{"compound": "otherwise H-terminated Si(001)-(2×1)", "system": "reaction SiH3CH3(g) → SiH2CH3* + H* (dissociative adsorption) at the two atoms of one dimer (bare Ge and bare Ge), lateral cell area of 2.36 nm²", "method": "r2SCAN+rVV10", "Si-Ge distance at the transition state (a bond that the reaction forms) [Å]": 2.80, "H-Ge distance at the transition state (a bond that the reaction forms) [Å]": 1.65, "Si-H distance at the transition state (a bond that the reaction breaks) [Å]": 1.80, "lower bound on the transition state's imaginary frequency [cm-1]": 210}